DFT results

Compound  Space group  System  Method  Remark  Result
orthorhombic In₃PAs₂  #44  (100) facet, d_slab = 4.3 Å  DFT-PBE  doubtful: it includes the strain energy of another functional's geometry  surface formation energy 0.39 J/m2
TaAl  Cmmm  (010) surface, 10.5 Å film  DFT (r2SCAN)  -  work function φ 4.08 eV
orthorhombic tungsten diphosphide  -  (010) facet, d_slab = 5.6 Å  DFT (LDA)  -  work function φ 5.23 eV
1T-hafnium diselenide  -  Nb_Hf, site fraction 1/9  PBE+D3(BJ)  -  a-axis lattice constant 3.683 Å; c 6.124 Å; mean dopant–neighbour distance over the 6 closest atoms 2.620 Å; per-atom volume change ΔV/V0 -2.419 %
monoclinic Ta₃NbN₄O₄  #8  -  vdW-DF-cx  doubtful  directionally averaged hole effective mass (harmonic mean) 1.083 m_e
Y₂C₂IBr  -  two-dimensional (2D) nanosheet  DFT-PBE  doubtful: it includes the strain energy of another functional's geometry  E_form -1.08 eV/atom
trigonal TaCo₂Cu  #156  (112̄0) facet, d_slab = 4.0 Å  DFT-PBE  doubtful: it includes the strain energy of another functional's geometry  surface formation energy 2.18 J/m2
MgInAl2Si2  Pmn21  (100) surface, 4.0 Å film  DFT (LDA)  -  average nearest-neighbor distance ⟨dNN⟩ 2.524 Å; film thickness (nucleus to nucleus) 3.526 Å; shortest interatomic distance 2.423 Å
PtPdSe₂S₂  -  two-dimensional (2D) nanosheet  DFT (r2SCAN)  -  directionally averaged hole effective mass (harmonic mean) 0.874 m_e
Sc3In2N5  Immm  (010) surface, 4.6 Å film  DFT-PBEsol  -  average nearest-neighbor distance ⟨dNN⟩ 2.178 Å; film thickness (nucleus to nucleus) 2.383 Å; shortest interatomic distance 2.089 Å
HfO2  P42/nmc  (100) surface, 9.0 Å film  DFT-PBEsol  -  ionization potential 5.06 eV
WSTe  -  neutral S-on-Te antisite in a sheet, 36-atom cell  HSE06@PBE  doubtful  ionization potential 4.62 eV
orthorhombic TiNbB₂  #31  (100) facet, d_slab = 9.3 Å  DFT-PBE  -  density of states within about 0.2 eV of the Fermi energy 0.539 states/eV per atom
monoclinic ScBiSb₂Se₃Te₃  #6  -  revTPSS  doubtful: it includes the strain energy of another functional's geometry  formation energy referenced to the Pm phases of Bi₂Sb₂Se₃Te₃ and Sc₂Sb₂Se₃Te₃ 1.816 meV per atom
triclinic SiGe₃As₄O₂  #1  -  MACE-MPA-0 (machine-learned potential)  -  average volume per atom 22.1 Å³/atom
orthorhombic rhodium germanide (RhGe)  #62  (001) facet, d_slab = 13.0 Å  DFT (LDA)  -  density of states within about 0.2 eV of the Fermi energy 0.455 states/eV per atom
orthorhombic CoAgSn₂  #31  (100) facet, d_slab = 5.8 Å  DFT-PBEsol  -  work function φ 4.26 eV
tetragonal MnAu₄  #87  (110) facet, d_slab = 13.7 Å  DFT (LDA)  -  density of states within about 0.2 eV of the Fermi energy 0.382 states/eV per atom; degree of spin polarisation around EF -26.82 %; maximum local spin moment 3.839 μ_B
trigonal In₂PSb  #156  (112̄0) facet, d_slab = 8.9 Å  PBE+D3  -  calculated E_gap 0.98 eV
orthorhombic NbPt₂Si₃  #26  Zn_Si (next to 1 Nb, 5 Pt and 2 Si), site fraction 1/12  DFT-PBEsol  -  energy of substitution 1.25 eV
dhcp copper  -  (0001) facet, d_slab = 6.2 Å  DFT-PBEsol  doubtful  density of states within about 0.2 eV of the Fermi energy 0.350 states/eV per atom
monoclinic SiGe₅C₄  #8  -  DFT-PBE  -  crystal density 5.266 g/cm3; average nearest-neighbor distance ⟨dNN⟩ 1.936 Å; a-axis lattice constant 19.22 Å; cell length b 3.064 Å; c 4.841 Å; β angle of the conventional unit cell 103.6 °
tetragonal BaPbTi₂O₆  #107  neutral Baᵢ, 30-site supercell  DFT (LDA)  doubtful  total spin magnetic moment of the cell 0.196 μ_B; maximum local spin moment 0.041 μ_B
rhombohedral SnZnSe₂  #160  two-dimensional (2D) nanosheet, 1L  SevenNet-l3i5+D3(BJ) (machine-learned potential)  -  E_form -0.30 eV/atom